{"formula": "CuAu-ordered GaAlAs2", "sg": "P-4m2", "case": "Si on Al's site", "xc": "HSE06", "charge-state transition level (+/0) referenced to the VBM [eV]": 1.83, "charge-state transition level (+/0) under the CBM [eV]": 0.02}
{"formula": "beta-Si₃N₄", "case": "Hᵢ-C_N", "xc": "HSE06", "charge-state transition level (2+/0) referenced to the VBM [eV]": 0.07, "charge-state transition level (2+/0) under the CBM [eV]": 5.70, "charge-state transition level (0/2-) referenced to the VBM [eV]": 4.60, "charge-state transition level (0/2-) under the CBM [eV]": 1.18}
{"formula": "2H-MoSe₂", "case": "Moᵢ", "xc": "r²SCAN+rVV10 with HSE06 band edges", "remark": "further charges may be stable; The perfect crystal gains by a distortion that a defect or a carrier set off in another calculation, so it is probably unstable at 0 K, and these numbers are for the undistorted form", "charge-state transition level (3+/2+) referenced to the VBM [eV]": 0.12, "charge-state transition level (3+/2+) under the CBM [eV]": 1.35, "charge-state transition level (2+/+) referenced to the VBM [eV]": 0.77, "charge-state transition level (2+/+) under the CBM [eV]": 0.71}
{"formula": "orthorhombic SiP", "case": "v_P, Wyckoff site 4a, x = 0, y = 0.11, z = 0.35", "xc": "HSE06", "charge-state transition level (+/0) referenced to the VBM [eV]": 0.28, "charge-state transition level (+/0) under the CBM [eV]": 1.60, "charge-state transition level (0/-) referenced to the VBM [eV]": 0.68, "charge-state transition level (0/-) under the CBM [eV]": 1.19}